Formula & Space group & Case & Method & Remark & Segregation energy at the site closest to the fault plane (negative = bound) [eV] \\
\hline
Ru & #194 & Se replacing Ru at the peak of the γ-surface path for a 1/3[1$\bar{1}$00] displacement on (0001) & RPBE on r2SCAN geometries & not checked against measurements; the reference site may not be converged & -0.793 \\